First-principles data

DFT (r2SCAN) predicts that SnSi₂ [Imma] has a density of states within about 0.4 eV of the Fermi level of 0.104 states/eV per atom.

PET-OMat-S (machine-learned potential) gives NiPdPtCo [Pmmm] a volume of 13.3 Å³/atom.

PBE+D3 gives ordered Mg₀.₅Cd₀.₅Se [P3m1] (remark: doubtful: it includes the strain energy of another functional's geometry) an energy of formation of -0.94 eV/atom.

DFT (LDA) predicts that an ultrathin sheet of WS₂ has an ionization energy of 5.95 eV.

DFT (r2SCAN) gives Zn₃Mg₃SSe₅ [Cm] (superlattice, 2/2 stacking) a mean electron mass of 0.18 m_e.

DFT (r2SCAN) predicts that NiPtCoFe [R3m] (remark: doubtful: it includes the strain energy of another functional's geometry) has an energy of formation of -0.01 eV/atom.

SCAN predicts that an ultrathin sheet of NbSe₂ (parallel bilayer, Se-on-Se stacking) has a work function of 5.67 eV.

WC predicts that Ga₂InAlN₂As₂ [Pm] (superlattice, 1/1 stacking) has an energy of formation of -0.35 eV/atom.